Cu10MgCa (space group Pmmm) / r2SCAN / mean Bader effective charge QB of Ca: 1.39 e / mean Bader effective charge QB of Mg: 1.59 e / mean Bader effective charge QB of Cu: -0.30 e